AuAl2 (gold dialuminide) in Fm-3m, No. 225, freestanding 0.47-nm-diameter nanowire oriented along the [110] direction, modeled as a periodic Al3Au cell of 4 atoms; r²SCAN (remark: partly reconstructed from the ideal cut); g(E_F), electronic density of states per atom at the Fermi level 0.426 states/(eV atom)
GaP (gallium monophosphide), K_Ga center; G₀W₀@r2SCAN + r2SCAN relaxation energies (remark: not converged with the cell's size; not checked against measurements); trap level E_t − E_v (-1/0) 0.99 eV; trap level E_t − E_v (-2/-1) 1.36 eV
Ta(CH3)Cl2I2 + HI → TaCl2I3 + CH4 (gas-phase protonolysis); ωB97X-D3(BJ); singlet TS entropy relative to isolated reactants (T = 298 K, p = 1 bar) -170.4 J/(mol K); zero-point vibrational energy contribution to the enthalpy of activation from separated reactants along the singlet path 3.3 kJ mol⁻¹
reaction Al(dmap)Cl2* → Al(dmap)Cl* + Cl* on Al/Cu-terminated η2-CuAl(001) (axes b < c < a), dmap: 1-dimethylamino-2-propoxide; RPBE//rev-vdW-DF2 (remark: this method puts whole depositions too far uphill); Δ_rE for separately adsorbed species -0.37 eV
interfacial diffusion of Sn at the Mo(110)/TiN(111) coincidence interface with Ti-terminated TiN, surface cell ratio 14:13, misorientation 0.8°, ε1 = 0.2% and ε2 = -2.7% in TiN; RPBE (remark: the same calculation in r2SCAN missed its lab check; an idealized interface); excess energy of Sn on a substitutional site over the most favorable Sn configuration there 0.00 eV; energy of the Sn_Mo–v_Mo pair above the most favourable Sn configuration there 1.89 eV
amorphous SiOCN containing 11 atomic percent hydrogen (modeled as Si40O40N18C10H14), reaction Si-C + HCl → Si-Cl + H-C of one molecule with one Si-C bond, at one 1.98 Å bond picked for a low product, with the attacked Si bonded to 2 O, 1 N and 1 C, and the leaving C to 2 H and 2 Si at angles of 97°, 109° and 140° to the bond, with the molecule beside it, before it reacts; r2SCAN+rVV10 (remark: the glass is a bond-switching model); atoms-in-molecules (AIM) charge on the Si undergoing attack 3.04 e; atoms-in-molecules (AIM) net charge of the leaving carbon -1.33 e; QTAIM charge of the molecule's Cl atom -0.36 e; atoms-in-molecules (AIM) net charge of the transferred hydrogen 0.36 e
antipolar orthorhombic (Pbca) Hf0.5Zr0.5O2 with Tb on 12.5% of the cation sites and compensating vacancies on 3.12% of the O sites, stress-free, one quasi-random Hf14Zr14Tb4O62 cell; DFT-LDA (remark: not checked against measurements; 4f levels left out); calculated VBM–CBM gap (counting any defect levels) 3.78 eV
gas-phase protolysis Mo(CH2CHCH2)Cp(CO)2 + H2O2 → Mo(OOH)Cp(CO)2 + CH3CHCH2; PBE0-D3(BJ)//ωB97X-D3(BJ) (remark: the same calculation in ωB97M-V missed its lab check on transition metals' reaction enthalpies); Δ_rH(298 K) 39.5 kJ mol⁻¹